* Si-O bond breaking by H3PO4(aq) plus H3O⁺(aq) in SiO2 modeled as a Si(OSiH3)2F-OSiH3 cluster, 3 extra explicit H2O, [preassociated etchant] = 1 M, associative mechanism: LC-ωPBE-D3(BJ)/SMD//B3LYP-D4 (remark: this method missed its lab check; the change with temperature is unreliable) log10 of the pseudo-first-order Eyring rate constant per bond in s⁻¹ at 80 °C and 1 mol/L preassociated etchant 2.7, log10 of the pseudo-first-order Eyring rate constant per bond in s⁻¹ at 160 °C and 1 mol/L preassociated etchant 2.6
* F substituting for one Si atom at a depth of 4.5 Å in Si-terminated CoSi2(111), F moves off-site on relaxation: rev-vdW-DF2 F z-coordinate relative to the top atoms of the clean slab (positive towards vacuum) -5.07 angstrom, off-site relaxation distance of fluorine 1.03 angstrom, F–Si NN distance 1.79 angstrom, F–Co NN distance 2.07 angstrom, AIM atomic charge q_F -0.85 e, largest shift in a host atom's position 0.27 angstrom
* SiH3SiH2SiH2 adsorbed on the Cl-precovered Si-terminated C54-TiSi2(111) surface (10.3 Cl/nm²), slab area 1.36 × 10⁻¹⁴ cm² per cell: rev-vdW-DF2 (remark: the surface itself rearranges; the layer rearranges into a lower form than its reference; the layer has a lower arrangement that the search missed; may include a further rebuilding of the surface) net adsorbate charge (Bader partitioning of the electron density) 0.16 e, change in work function due to adsorption -0.27 eV, highest unscaled harmonic adsorbate frequency ω_max 2173 cm-1
* aqueous Si(SiH3)2(OH)-SiH3 + H2O reaction assisted by HF (Si–Si cleavage in a cluster model of silicon), associative pathway, 3 additional explicit waters, etchant concentration 1 mol/L: ωB97M-V/C-PCM//B3LYP-D4 (remark: this method missed its lab check) reactant-complex free energy at 25 °C, referenced to the free reactants 23.7 kJ mol⁻¹, activation free energy ΔG‡ from the isolated reactants to TS1 at 25 °C (H transfer with formation of the Si-O bond) 119.1 kJ mol⁻¹, Gibbs free energy of the intermediate (adduct) relative to the separated reactants at 25 °C 110.9 kJ mol⁻¹, Gibbs energy at 25 °C of the second activated complex (Si–Si bond scission and 2 hydrogen transfers) taking the separated reactants as zero 140.1 kJ mol⁻¹, Gibbs free energy of the product complex relative to the separated reactants at 25 °C -58.4 kJ mol⁻¹
* aqueous etching reaction in which HF acts with HCl to split the Si–N bond of Si(NH2)3-N(SiH3)2 (a model cluster for Si3N4), 3 extra explicit H2O, [preassociated etchant] = 1 M, associative mechanism: ωB97M-V/SMD//B3LYP-D4 (remark: this method missed its lab check) relative electronic energy of the product complex (separated reactants set to zero) -280.6 kJ mol⁻¹
* w-ZnO:Cd with Cd at 25% of cation sites, (0001) epitaxial film, +1% biaxial strain, alloy modeled by one Zn36Cd12O48 SQS: DFT-r2SCAN (remark: not checked against measurements) lattice parameter a 3.364 angstrom, c-axis lattice parameter 5.257 angstrom
* two-atom system of uncharged K and Pb in free space, lowest-energy state found, with respect to the isolated atoms: scalar-relativistic LDA (remark: not checked against measurements; lacks spin-orbit coupling, which matters here) E_int at R = 1 Å 185.8 eV, E_int at R = 1.1 Å 125.1 eV, E_int at R = 1.2 Å 85.47 eV, E_int at R = 1.3 Å 58.82 eV, E_int at R = 1.4 Å 40.64 eV, E_int at R = 1.5 Å 28.12 eV
* unpassivated a-Al2O3 slab without adsorbates, bis(ethylcyclopentadienyl)ruthenium adsorbed, 1.11 nm² of surface per supercell: ωB97M-V//r2SCAN+rVV10 (remark: not checked against measurements; includes a rearrangement of the surface; one patch of a glass that a learned potential made) non-dissociative adsorption energy (negative if bound) -1.75 eV
* [Ru(C6H5O7)(OH)(H2O)2]⁻ in aqueous solution, octahedral, doublet, ligand bound by 1 alcohol O and 2 carboxyl O, protonated at carboxyl O; ligand, in any protonation state: citrate: B3LYP-D4/C-PCM with 12 explicit outer waters mean bond length from Ru to the ligand's alcohol O 1.977 Å, mean ruthenium–carboxyl oxygen bond length 2.064 angstrom, mean Ru–OH bond distance 1.986 angstrom, mean Ru–O(aqua) distance 2.116 angstrom, no. of H-bonds donated to outer H₂O 4, number of hydrogen bonds accepted from outer-sphere water molecules 7
* bare Ru(0001), reaction MoO2Cl2 → MoO2Cl* + Cl*, 1.01 nm² cell: rev-vdW-DF2//r2SCAN+rVV10 (remark: not checked against measurements) ΔE_rxn (separated reactants → adsorbed products, surface annealed) -3.64 eV
* vacancy-compensated La-doped Hf0.5Zr0.5O2 (monoclinic, P21/c) with 6.25% La on cation sites and 1.56% vacancies on O sites, lattice-matched to the polar phase's (001) plane under -1% biaxial strain, own minimum-energy orientation, cation disorder from a single Hf15Zr15La2O63 SQS: r2SCAN+rVV10 mean Z* of La 4.33 e, mean Z* of Hf 5.17 e, mean Z* of Zr 5.23 e, mean Z* of O -2.61 e
* the aqueous cleavage of the Ga-As bond of Ga(OH)2(H2O)-AsH2 (a cluster model of GaAs) by water, 6 further explicit waters, in pure water, hydrolysis: LC-ωPBE-D3(BJ)/SMD//B3LYP-D4 (remark: this method missed its lab check; includes the metal's uptake of water; the metal may hold too few waters) reactant-complex free energy at 25 °C, referenced to the free reactants -7.3 kJ mol⁻¹, Gibbs free energy of the first transition state (H transfer) relative to the separated reactants at 25 °C 53.2 kJ mol⁻¹, ΔG of INT relative to isolated reactants at 25 °C (bond uncleaved, no new non-water ligand on the metal) 6.0 kJ mol⁻¹, Gibbs free energy of the product complex relative to the separated reactants at 25 °C -11.1 kJ mol⁻¹